DFT results

1. Ge2SeTe in Cm, (010) surface, 8.1 Å film: LAK (remark: doubtful: it includes the strain energy of another functional's geometry) γ_surf 0.16 J/m²